First-principles data

Within transition-state theory on rev-vdW-DF2//r2SCAN+rVV10, bis(ethylcyclopentadienyl)ruthenium adsorbed on a full inhibitor layer of butanethiol (bound by BuSH + OH* → C4H9S* + H2O; 3.1 per nm²), less one molecule per cell, on amorphous Ta<sub>2</sub>O<sub>5</sub> surface bearing 4.7 OH groups per nm² (1.27 nm² cell) (remark: not checked against measurements; one patch of a glass that a learned potential made; the slab has a lower form; with estimated vibrations) is found to have an Arrhenius activation energy E<sub>a</sub>,des for desorption of the intact molecule, T = 250 °C of 1.14 eV, a log10 of the molecular desorption rate constant in s⁻¹ at 150 °C of 4.7, a log10 of the molecular desorption rate constant in s⁻¹ at 250 °C of 7.3 and a log10 of the molecular desorption rate constant in s⁻¹ at 350 °C of 9.0.